| Crystal | Case | Method | Remark | Shortest bond length Pt-Pt [Å] | Longest bond length Pt-Pt [Å] | Bond length Pt-C (to the adsorbate) [Å] | Bond length Pt-Co (to the adsorbate) [Å] |
|---|---|---|---|---|---|---|---|
| Pt(111) (clean surface) | surface Pt atom (bonded to 9 Pt, and to C and Co of the adsorbate; 0.3 Å above the adsorbate-free surface's top heavy atom) beside the adsorbed product of the step CoCp(CO)2 → Co(C5H5)(CO)* + CO*, at a coverage of 0.94/nm² | r2SCAN+rVV10 | not fully relaxed in its magnetic state; the product may have lower forms | 2.79 | 2.97 | 2.02 | 2.64 |